| crystal | symmetry | case | method | result |
|---|---|---|---|---|
| Ta₆PtAl | Pm3̄ | - | MACE-MPA-0 (machine-learned potential) | longitudinal wave speed cL in a polycrystal 4.527 km/s; transverse acoustic velocity vT in polycrystalline form 2.425 km/s; Debye temperature from elastic constants 312.8 K |
| Ti₃Cu₂In₃ | P6̄2m | biaxial ε∥ = -0.8%, (0001) plane | r²SCAN | average DOS within approximately ±0.2 eV of the Fermi level 0.575 states/eV per atom; spin polarization P close to the Fermi level -61.90 %; largest on-site spin moment 0.276 Bohr magnetons; total energy per atom referenced to zero strain 1.111 meV/atom; direction-averaged in-plane stress σip (positive for tension) -1.462 GPa |
| Fe₂Ni₃Ge | P3̄m1 | at 3 GPa | GGA-PBEsol | average DOS within approximately ±0.4 eV of the Fermi level 0.852 states/eV per atom; spin polarization P close to the Fermi level -36.55 %; largest on-site spin moment 2.642 Bohr magnetons |
| Ti₄InP₃ | P6₃/mmc | - | r²SCAN | formation enthalpy -1.02 eV atom⁻¹ |